Crystal  Symmetry  Theory  Result
Sc₄Hf₂Zr  Immm, #71  r2SCAN  mean net atomic charge of Sc from Bader analysis 0.64 e; mean net atomic charge of Hf from Bader analysis -1.62 e; mean net atomic charge of Zr from Bader analysis 0.69 e
CuGa₂Al  P2₁/m, #11  r2SCAN  mean net atomic charge of Cu from Bader analysis -1.06 e; mean net atomic charge of Ga from Bader analysis -0.07 e; mean net atomic charge of Al from Bader analysis 1.21 e